Simulation summary

| Compound | Space group | Method | Remark | CaAu2Al–SrAu2Al mixing energy (P63/mmc endmembers as reference) [meV/atom] |
|---|---|---|---|---|
| Al4Au8Ca3Sr | Imm2 | DFT (LDA) | doubtful: it includes the strain energy of another functional's geometry | 16.63 |